First-principles data

When YC (Fm-3m) is calculated with r2SCAN, quasi-harmonic to first order, the direction-averaged linear expansion coefficient α_L(300 K) computed with the r2SCAN functional is 7.9 ppm/°C, the r²SCAN mean coefficient of linear thermal expansion (CLTE) between 300 and 1000 K is 8.76 ppm/°C, the thermodynamic Gruneisen parameter γ_th at T = 300 K from the r2SCAN meta-GGA is 1.32 and the α_V B_T (300 K, r²SCAN) is 2.99 MPa/K.

We ran r2SCAN, quasi-harmonic to first order on B20 OsSi and found that its direction-averaged linear expansion coefficient α_L(300 K) computed with the r2SCAN functional is 4.3 ppm/°C, its r²SCAN mean coefficient of linear thermal expansion (CLTE) between 300 and 1000 K is 4.7 ppm/°C, its thermodynamic Gruneisen parameter γ_th at T = 300 K from the r2SCAN meta-GGA is 1.08 and its α_V B_T (300 K, r²SCAN) is 2.86 MPa/K.

When tetragonal scandium titanium nitride (Sc₂TiN₃) (I4/mmm) is calculated with r2SCAN, quasi-harmonic to first order, the direction-averaged linear expansion coefficient α_L(300 K) computed with the r2SCAN functional is 8.1 ppm/°C, the r²SCAN mean coefficient of linear thermal expansion (CLTE) between 300 and 1000 K is 9.6 ppm/°C, the thermodynamic Gruneisen parameter γ_th at T = 300 K from the r2SCAN meta-GGA is 1.89 and the α_V B_T (300 K, r²SCAN) is 5.50 MPa/K.

In the lab, GeO2 (P42/mnm) shows a linear thermal expansion coefficient of 4.51 10⁻⁶/K (tetragonal, 300 K, directional average), a Grüneisen parameter of 1.166 (rutile, 293 K, thermal, from Hill average bulk modulus, ultrasonic pulse) and a linear thermal expansion coefficient of 7.01 10⁻⁶/K (tetragonal, in the basal plane, 300 K). We ran r2SCAN, quasi-harmonic to first order on tetragonal GeO₂ and found that its direction-averaged linear expansion coefficient α_L(300 K) computed with the r2SCAN functional is 5.3 ppm/°C, its r²SCAN mean coefficient of linear thermal expansion (CLTE) between 300 and 1000 K is 7.0 ppm/°C, its thermodynamic Gruneisen parameter γ_th at T = 300 K from the r2SCAN meta-GGA is 1.25, its α_V B_T (300 K, r²SCAN) is 3.75 MPa/K, its α_a (300 K, r2SCAN) is 6.9 ppm/°C and its α_b (300 K, r2SCAN) is 6.9 ppm/°C.